At the r2SCAN-D4//rev-vdW-DF2 level, solid Al2(C4H11OSi)2(CH2SiMe3)4 (C4H11OSi has SMILES C[Si](C)(C)C[O-], CH2SiMe3 has SMILES C[Si](C)(C)[CH2-]) (molecular crystal, space group P-1, Z = 2 in the primitive cell, hypothetical structure based on the Ga analogue) (remark: the same calculation in rev-vdW-DF2 missed its lab check on differences between like compounds; melting and decomposition are ignored; this method overstates metal-organics' vapor pressures, on average over tenfold) shows a vapour pressure at 25 °C expressed as log₁₀(p/Pa) of -4.1, a vapour pressure at 150 °C expressed as log₁₀(p/Pa) of 3.2, a vapour pressure at 200 °C expressed as log₁₀(p/Pa) of 4.9, a vapour pressure at 250 °C expressed as log₁₀(p/Pa) of 6.4 and a sublimation point at 1 Torr of 399 K.
According to rev-vdW-DF2, solid Cr(C5H5)(allyl)(CO)2 (molecular crystal, space group P21/c, 8 formula units per primitive cell, an ordered model of a disordered crystal) (remark: this method missed its lab check on differences between like compounds; melting and decomposition are ignored; this method overstates metal-organics' vapor pressures, on average over tenfold; this functional's sublimation energies depend on the pseudopotentials) has a vapour pressure at 25 °C expressed as log₁₀(p/Pa) of -0.3, a vapour pressure at 75 °C expressed as log₁₀(p/Pa) of 1.9, a vapour pressure at 125 °C expressed as log₁₀(p/Pa) of 3.6 and a sublimation point at 1 Torr of 353 K.
According to PBE0-D4//rev-vdW-DF2, solid W(C3H6N2)(CO)5 (C3H6N2 has SMILES [C-]1=[NH+]CCN1) (molecular crystal, space group P-1, 2 formula units per primitive cell) (remark: the same calculation in rev-vdW-DF2 missed its lab check on differences between like compounds; melting and decomposition are ignored; this method overstates metal-organics' vapor pressures, on average over tenfold; a very soft mode may overstate the entropy and pressure) has a vapour pressure at 75 °C expressed as log₁₀(p/Pa) of 0.4.
According to rev-vdW-DF2, solid-phase Au(PCl3)Cl (molecular crystal, sp. gr. P21/c, Z(primitive) = 4) (remark: this method missed its lab check on differences between like compounds; melting and decomposition are ignored; this functional's sublimation energies depend on the pseudopotentials) has a vapour pressure at 25 °C expressed as log₁₀(p/Pa) of -1.7, a vapour pressure at 75 °C expressed as log₁₀(p/Pa) of 0.6, a vapour pressure at 125 °C expressed as log₁₀(p/Pa) of 2.3, a vapour pressure at 175 °C expressed as log₁₀(p/Pa) of 3.7 and a sublimation point at 1 Torr of 391 K.
According to r2SCAN+rVV10//rev-vdW-DF2, solid Os(C10H22N2)O2 (C10H22N2 has SMILES CC(C)(C)[N-]CC[N-]C(C)(C)C) (molecular crystal, space group Pbcn, 4 formula units per primitive cell) (remark: the same calculation in rev-vdW-DF2 missed its lab check on differences between like compounds; melting and decomposition are ignored) has a vapour pressure at 25 °C expressed as log₁₀(p/Pa) of -4.8, a vapour pressure at 100 °C expressed as log₁₀(p/Pa) of -0.6, a vapour pressure at 150 °C expressed as log₁₀(p/Pa) of 1.4, a vapour pressure at 200 °C expressed as log₁₀(p/Pa) of 3.0 and a sublimation point at 1 Torr of 445 K.
According to rev-vdW-DF2, solid Fe(C13H9)(C5H5) (C13H9 has SMILES c1ccc2c(c1)cc1cccc[c-]12) (molecular crystal, space group Cmc21, 2 formula units per primitive cell) (remark: this method missed its lab check on differences between like compounds; melting and decomposition are ignored; this method overstates metal-organics' vapor pressures, on average over tenfold; a very soft mode may overstate the entropy and pressure; this functional's sublimation energies depend on the pseudopotentials) has a vapour pressure at 25 °C expressed as log₁₀(p/Pa) of -2.3, a vapour pressure at 75 °C expressed as log₁₀(p/Pa) of 0.3, a vapour pressure at 125 °C expressed as log₁₀(p/Pa) of 2.3, a vapour pressure at 175 °C expressed as log₁₀(p/Pa) of 3.8 and a sublimation point at 1 Torr of 393 K.
According to r2SCAN-D4//rev-vdW-DF2, solid Fe2(C2H4OSe2)(CO)6 (C2H4OSe2 has SMILES [Se-]COC[Se-]) (molecular crystal, space group P21, 2 formula units per primitive cell, an ordered model of a disordered crystal) (remark: the same calculation in rev-vdW-DF2 missed its lab check on differences between like compounds; melting and decomposition are ignored; this method overstates metal-organics' vapor pressures, on average over tenfold) has a vapour pressure at 25 °C expressed as log₁₀(p/Pa) of -0.2, a vapour pressure at 75 °C expressed as log₁₀(p/Pa) of 2.3, a vapour pressure at 125 °C expressed as log₁₀(p/Pa) of 4.1 and a sublimation point at 1 Torr of 345 K.
According to rev-vdW-DF2, solid Cu(C14H28N3OS)2 (C14H28N3OS has SMILES CC(C)N(C(=O)N=C([S-])N(C(C)C)C(C)C)C(C)C) (molecular solid, P-1, 1 f.u. per primitive cell) (remark: this method missed its lab check on differences between like compounds; melting and decomposition are ignored; this method overstates metal-organics' vapor pressures, on average over tenfold; a very soft mode may overstate the entropy and pressure; this functional's sublimation energies depend on the pseudopotentials) has a vapour pressure at 25 °C expressed as log₁₀(p/Pa) of -14.5, a vapour pressure at 225 °C expressed as log₁₀(p/Pa) of 0.0, a vapour pressure at 275 °C expressed as log₁₀(p/Pa) of 1.9, a vapour pressure at 325 °C expressed as log₁₀(p/Pa) of 3.5 and a sublimation point at 1 Torr of 555 K.
At the r2SCAN+rVV10//rev-vdW-DF2 level, solid Ag2(thd)2(PEt3)2 (molecular crystal, sp. gr. P-1, Z(primitive) = 2) (remark: the same calculation in rev-vdW-DF2 missed its lab check on differences between like compounds; melting and decomposition are ignored; a very soft mode may overstate the entropy and pressure) shows a vapour pressure at 25 °C expressed as log₁₀(p/Pa) of -7.6, a vapour pressure at 125 °C expressed as log₁₀(p/Pa) of -0.9, a vapour pressure at 175 °C expressed as log₁₀(p/Pa) of 1.3, a vapour pressure at 225 °C expressed as log₁₀(p/Pa) of 3.0 and a sublimation point at 1 Torr of 471 K.